According to rMS-RPBEl, Co2Al3 (No. 164) has a mean atomic volume of 13.5 Å3/atom.
According to DFT-LDA, PbSnS2 (Amm2) (-0.5% biaxial strain in the (001) plane) has a mean atomic volume of 23.2 Å3/atom.
According to r²SCAN+rVV10, WSnS4 (No. 187) has a mean atomic volume of 20.1 Å3/atom.
At the DFT (r2SCAN) level, Zn2CdBe4STe6 (No. 8) shows a mean atomic volume of 24.5 Å3/atom.
At the PET-OMat-S (machine-learned potential) level, Mo3MnIn2C2 (No. 156) shows a mean atomic volume of 14.2 Å3/atom.
According to hybrid DFT (HSE06), CrVF6 (No. 148) has a mean atomic volume of 12.7 Å3/atom.
According to PET-OMat-S (machine-learned potential), Rb2SnPbAsBi (P3m1) (P3m1 order with 0% unlike pairs) has a mean atomic volume of 39.7 Å3/atom.
At the SevenNet-l3i5 (machine-learned potential) level, TaNb6Co6 (No. 166) (biaxial ε_∥ = -0.75%, (10-10) plane) shows a mean atomic volume of 14.4 Å3/atom.